Simulation summary

With r²SCAN on r²SCAN+rVV10 geometries, we obtain for intact adsorbed HNMe2 on hydroxylated m-HfO<sub>2</sub>(001) at a bridging OH coverage of 7.6 nm⁻² (areal coverage of 0.95 per square nanometer) a ΔE<sub>vac</sub> relative to the adsorbate-free surface of -0.72 eV.
With r²SCAN on r²SCAN+rVV10 geometries, we obtain for intact adsorbed ZrCp(NMe2)3 on SiO<sub>2</sub> (amorphous, dried, strained and exposed Si, free OH: 1.4/nm²) (areal coverage of 0.69 per square nanometer) (remark: one small patch, and a learned potential made the glass; the surface is metastable, as it has a lower form; partly dissociated, with a bond stretched by over 18%; at best metastable, as a reacted form is lower) a ΔE<sub>vac</sub> relative to the adsorbate-free surface of -1.62 eV.